When Li1 Pd2 Pt1 (Cmmm, No. 65) is calculated with DFT (PBEsol), the mean atomic volume is 13.9 Å³/atom.

When substitutional I on the Se site (ISe) in Ag1 Cs2 Nb1 Se4 (C2/c, No. 15) (1-in-16 replacement) is calculated with DFT (PBEsol), the total spin moment m_s of the cell is 1 μB and the maximum spin magnetic moment on a single atom is 0.428 μB.

When substitutional Ge on the P site (GeP) (site 1 of 2) in Al2 N1 P1 (Cm, No. 8) (1-in-8 replacement) is calculated with r2SCAN meta-GGA (remark: doubtful), the total spin moment m_s of the cell is 0.333 μB and the maximum spin magnetic moment on a single atom is 0.070 μB.

When C2 Hf5 P2 Zr1 (Amm2, No. 38) is calculated with HSE06 hybrid DFT (remark: doubtful: it includes the strain energy of another functional's geometry), the excess enthalpy over a mechanical mixture of Cmcm Zr₃CP and Cmcm Hf₃CP is 5.014 meV per atom.

When substitutional Ti on the Mo site (TiMo) (next to 12 Fe and 4 Mo) in Fe8 Mo3 Sc1 (P3m1, No. 156) (1-in-9 replacement) is calculated with r2SCAN meta-GGA (remark: doubtful), the ΔE_sub is -0.74 eV.

When a (100) thin film of Cr1 Ta4 (~7 Å slab cut parallel to the {210} planes of the cubic parent structure) is calculated with DFT (PBEsol), the electron work function is 4.04 eV.

When As1 Ba1 Ca1 F1(100) (P4/nmm, No. 129) (film thickness 9.4 Å) is calculated with HSE06 hybrid DFT, the calculated E_g (direct) is 1.662 eV.

When Ir1 Mn1 Ti1 Zn1(110) (F4̄3m, No. 216) (film thickness 4.2 Å) is calculated with PBEsol+SOC (remark: doubtful), the net spin moment is 0.75 Bohr magnetons per atom.